We ran r2SCAN+rVV10 on Zn-Hf co-doped wurtzite GaN with 16.7% Zn and 16.7% Hf on the cation sites ((0001) film at +2% biaxial strain, one quasi-random Ga32Zn8Hf8N48 cell) and found that its volume per cation site is 24.50 Å³, its c/a ratio is 1.541, its mean internal parameter u is 0.3894 and its mean in-plane stress (positive if tensile) is 6.3 GPa.
When wurtzite AlN with Y on 33.3% of the cation sites ((0001) film at -3% biaxial strain, one quasi-random Al32Y16N48 cell) is calculated with r2SCAN+rVV10, the volume per cation site is 24.33 Å³, the c/a ratio is 1.644, the mean internal parameter u is 0.3786 and the mean in-plane stress (positive if tensile) is -7.9 GPa.
We ran r2SCAN+rVV10 on wurtzite AlN carrying Ca on the cation sublattice at 4.17% site occupancy and O on the anion sublattice at 4.17% site occupancy (stress-free, one quasi-random Al46Ca2N46O2 cell) and found that its volume per cation site is 21.16 Å³, its c/a ratio is 1.595 and its mean internal parameter u is 0.3831.
We ran r2SCAN+rVV10 on wurtzite GaN doped with 33.3% Y on the cation sites (stress-free, one quasi-random Ga32Y16N48 cell) and found that its volume per cation site is 26.48 Å³, its c/a ratio is 1.559 and its mean internal parameter u is 0.3899.